The (130) surface of Li12K3RbSi4O16 (space group I4/m) was studied in r2SCAN, where its surface energy per unit area equals 0.75 J/m^2.

In8As8OS31 (space group P1) was studied in HSEsol, where its ΔEf equals -0.31 eV per atom.

In3Rh6Fe (space group P2_1/m) was studied in r2SCAN, where its bulk elastic modulus equals 186 GPa.

HfDyF7 (space group P2_1) was studied in r2SCAN, where its flatness of the Wulff construction equals 1.662, its relative area of the most exposed facet family in the Wulff construction equals 46 % and its area-averaged γ of the equilibrium crystal shape (ECS) equals 0.50 J/m^2.

Within r2SCAN, a neutral vacant Bi site (Vac_Bi) in perovskite BiSrO3 is found to have a net moment change per monovacancy (ΔM_vac) of 0.00 μB.

Within HSE06, ordered In1.5Ga0.5O3 (space group Ia-3) is found to have a calculated Eg (direct) of 2.83 eV.

Ta4SrNa3O12 (space group Amm2) was studied in r2SCAN, where its shear modulus G equals 100 GPa and its Young's modulus (Y) equals 245 GPa.

Within r2SCAN, ordered Mg0.25Cd0.75Te (space group Amm2) is found to have a ΔEf of -0.69 eV per atom.

Mg3TeO6 (space group R-3) was studied in r2SCAN, where its hole polaron level above the VBM equals 2.18 eV, its stabilisation energy of the self-trapped hole relative to the delocalised hole equals 0.80 eV and its depth of the self-trapped hole level on O equals 2.18 eV.

CdCu4P10 (space group R3m) was studied in r2SCAN, where its bulk elastic modulus equals 45 GPa.

ZnCu2SiSe2S2 (space group Pc) was studied in r2SCAN, where its ΔEf equals -0.59 eV per atom.

The (21-30) surface of Bi2PtHf6 (space group P-62m) was studied in r2SCAN, where its surface energy per unit area equals 1.55 J/m^2.

PtBa2Sb2 (space group C2/m) was studied in PBEsol, where its calculated band gap equals 0.00 eV.

Within r2SCAN, Zr5Ge4 (space group Pnma) is found to have a shear modulus G of 75 GPa and a Young's modulus (Y) of 188 GPa.

V2Mg2SrO8 (space group I4_1cd) was studied in r2SCAN, where its net spin moment equals 0.00 μB per atom.

Ba3ZnTiWO9 (space group P63mc) was studied in HSE06, where its net spin moment equals 0.00 μB per atom.